An arsenic dopant on a germanium site (As$_\text{Ge}$) in magnesium platinum gallium germanide Mg$_{3}$PtGa$_{3}$Ge$_{2}$ (P$\bar{6}$2m) (As doping level: 16.7%) was studied in GAM (remark: doubtful), where its electronic DOS in a window of about ±0.4 eV centered on the Fermi energy equals 0.283 states/eV per atom.